[r²SCAN+rVV10] Ca2CrTaO6 (C2/m), neutral Ca vacancy, 40-atom cell, from the pure elements (remark: not the ground state): formation energy = 7.34 eV
[PBEsol] palladium nickel silicide (Pd3NiSi4) (Pm, #6), neutral Si vacancy defect (Vac(Si)) (site 3 of 4), 32-atom supercell, referenced to the pure elements: formation energy = 1.15 eV
[r²SCAN+rVV10] VFe2Ni (P4/mmm), neutral Ni vacancy, 32-atom cell, from the pure elements (remark: doubtful: it includes the strain energy of another functional's geometry): formation energy = 2.36 eV
[r²SCAN+SOC] ScRhAu2 intermetallic (P4/mmm, #123), neutral Sc vacancy defect (Vac(Sc)), 32-atom supercell, referenced to the pure elements (remark: doubtful: it includes the strain energy of another functional's geometry): formation energy = 4.02 eV
[MS-PBEl] titanium molybdenum silicide (Ti3MoSi4) (Cmc21, #36), neutral Mo vacancy defect (Vac(Mo)), 32-atom supercell, referenced to the pure elements (remark: doubtful: it includes the strain energy of another functional's geometry): formation energy = 1.57 eV
[optB88-vdW] Sc3Pd12Sn intermetallic (P4/mmm, #123), neutral Pd vacancy defect (Vac(Pd)) (site 2 of 5), 32-atom supercell, referenced to the pure elements (remark: doubtful: it includes the strain energy of another functional's geometry): formation energy = 0.98 eV
[LDA] La4GeAsS2 (P2/m), neutral As vacancy, 32-atom cell, from the pure elements (remark: doubtful: it includes the strain energy of another functional's geometry): formation energy = 3.96 eV
[SevenNet-0 (machine-learned potential)] TiPd12Sn3 intermetallic (P4/mmm, #123), neutral antisite Sn on the Pd sublattice (Sn(Pd)) (site 5 of 5), 32-atom supercell, referenced to the pure elements: formation energy = 0.23 eV
[HSE06] La2Rh4CuSn3 intermetallic (P-4m2, #115), neutral La vacancy defect (Vac(La)), 30-atom supercell, referenced to the pure elements (remark: doubtful: it includes the strain energy of another functional's geometry): formation energy = 4.37 eV
[PET-MAD-S 1.6 (machine-learned potential)] CsRbTeSe (P3m1, #156), neutral Se vacancy defect (Vac(Se)), 36-atom supercell, referenced to the pure elements: formation energy = 1.07 eV
[LDA] ScMn6GaGe5 (P-6m2), neutral Mn-on-Ge antisite (site 3 of 4), 39-atom cell, from the pure elements (remark: doubtful: it includes the strain energy of another functional's geometry): formation energy = 2.58 eV
[PET-OMAD-S (machine-learned potential)] Be12Nb intermetallic (I4/mmm, #139), neutral Nb vacancy defect (Vac(Nb)), 52-atom cell, Nb-rich growth conditions: formation energy = 4.04 eV
[r²SCAN] sodium mercury bromide (Na2HgBr4) (Cmmm, #65), neutral Hg vacancy defect (Vac(Hg)), 28-atom supercell, referenced to the pure elements: formation energy = 3.52 eV
[HSE06] SnGeSi2O8 (P-4), neutral Sn-on-Si antisite, 24-atom cell, from the pure elements: formation energy = 5.07 eV
[r²SCAN] Ti2CdC (P63/mmc), neutral O interstitial, 32-atom cell, from the pure elements: formation energy = -3.67 eV
[WC] lanthanum germanide (LaGe3) (R-3m, #166), neutral La vacancy defect (Vac(La)) (site 2 of 2), 48-atom cell, Ge-rich growth conditions (remark: doubtful: it includes the strain energy of another functional's geometry): formation energy = 0.86 eV